DFT results

When an O vacancy holding two H in amorphous InGaZnO4 (Fermi level at the conduction band minimum, against ½O2 and ½H2) is calculated with DFT-r2SCAN (remark: a learned potential made the glass; not checked against measurements), the formation energy standard deviation among defect sites, charge +2 is 0.40 eV.
We ran r2SCAN+rVV10 on the reaction O-H* + Ru(EtCp)(dmpd) → O-Ru(EtCp)* + Hdmpd (Ru(EtCp)(dmpd) = (2,4-dimethylpentadienyl)(ethylcyclopentadienyl)ruthenium) at a full inhibitor layer of butylphosphonic acid (bound by BuPO3H2 + OH* → PC4H10O3* + H2O; 3.4 per nm²) on a-SiO₂ (4.1 OH/nm²) (1.45 nm² surface unit cell) (remark: not checked against measurements; from a constrained structure, not a true saddle; one patch of a glass that a learned potential made; the slab has a lower form) and found that its apparent barrier (transition state vs. separated reactants) is 2.87 eV, its activation barrier relative to the adsorbed state is 3.76 eV and its TS energy on the inhibited surface relative to that on the uninhibited surface, each at its best site is 3.43 eV.
We ran PBEsol ΔSCF on r2SCAN+rVV10 geometries on a C atom (in C7H5O2Ru; bonded to O and Ru, and to 3 Ru of the surface; one of 2 alike) of reacted RuCpEt(CO)2 (split into C7H5O2Ru (on Ru) and C2H5 (on Ru)) on O-precovered Ru(0001) (0.25 ML, hcp sites, 2×2) (θ = 0.99 nm⁻²) (remark: not checked against measurements; other products may be lower) and found that its core-level C 1s binding-energy shift (relative to C bonded to O and Ru in gaseous RuCpEt(CO)2, after adding the adsorbate-free surface's work function) is -1.63 eV.
When the reaction SiH2* → SiH* + H* (decomposition of an adsorbed fragment; the group's H moves to a surface Si atom that is bonded to its site) bridging neighbouring atoms of two dimers in one row (Si and Si) on Si(001) 2×1 surface without co-adsorbates (surface cell area 2.36 nm²) is calculated with rev-vdW-DF2//r2SCAN+rVV10 (remark: r2SCAN+rVV10 missed its lab check on barriers; the reference surface relaxed to a lower form), the energy barrier is 0.75 eV and the reverse barrier height Eb,rev is 0.77 eV.
When ZrPtGe (Pnma) (r2SCAN-optimized geometry with lattice parameters b < a < c) is calculated with DFT-HSE06 (remark: its Fermi surface is small, so slight doping could change this greatly), the average Fermi velocity is 4.07 ×10⁵ m/s.
When a C atom occupying a Hf lattice site in monoclinic HfO₂ (charge -4, C relaxed off the site, like an interstitial beside a vacancy, no free-carrier scattering, 1e20 defects/cm³, axes a < b < c) is calculated with PBEsol (partly with r2SCAN force constants) + T-matrix and Boltzmann transport (remark: the same calculation in r2SCAN missed its lab check on dopants that give free carriers; the defect's scattering is probably a little low; the host's anharmonic force constants fit less well than usual), the κL along a at 300 K is 8.38 W/(m·K), the lattice thermal conductivity along the b axis at 300 K is 9.25 W/(m·K) and the lattice thermal conductivity perpendicular to the ab plane at 300 K is 7.40 W/(m·K).
We ran transition-state theory on optB88-vdW//r2SCAN+rVV10 on the reaction N-H* + HfCp(OMe)3 → N-Hf(C5H5)(OMe)2* + MeOH (HfCp(OMe)3 = (cyclopentadienyl)trimethoxohafnium) at a full inhibitor layer of acetylacetone (enol) (bound by Hacac + NH2* → C5H7O2* + NH3; 3.4 per nm²), less one molecule per cell, on a-Si₃N₄ with an areal density of 4.3 per nm² for NH₂ and 4.3 per nm² for NH (1.16 nm² supercell, gas pressure 10 Pa) (remark: not checked against measurements; its edge-sharing tetrahedra may be unusually reactive; one patch of a glass that a learned potential made; the slab has a lower form; with estimated vibrations) and found that its Arrhenius activation energy for reaction from the adsorbed state (250 °C) is 1.73 eV, its log k (base 10, k in s⁻¹) for the surface reaction from the adsorbed state at 250 °C is -3.5, its base-10 logarithm of the reverse rate coefficient in s⁻¹ at 250 °C is 8.6 and its log10 γ (γ = reaction probability per collision) at 250 °C is -17.5.
When a B atom (in BBr2; bonded to 2 Br, and to 3 Cu of the surface) of reacted BBr3 (split into BBr2 (on Cu) and Br (on Cu)) on uncovered (111) face of copper (θ = 1.14 nm⁻²) is calculated with r2SCAN on r2SCAN+rVV10 geometries (remark: other products may be lower), the initial-state Bader charge of B (no core hole) is 0.73 e, the B Bader charge (core-hole state, incl. hole charge) is -0.43 e and the Bader electrons gained by the adsorbate upon core-hole creation (overestimates the charge transfer) is 1.32.